formula & space group & case & functional & tensile surface stress averaged over directions [N/m] \\
\hline
LuNiSn4 & Cmmm & (130) surface, ending in half a plane of Sn over Sn and Sn & r²SCAN & 1.9 \\